Simulation summary

1. In3AlGa2As3Sb3 [P31m, no. 157]: PBE0 energy of mixing from InGaAsSb and InAlAsSb in the P3m1 structure 0.609 meV/atom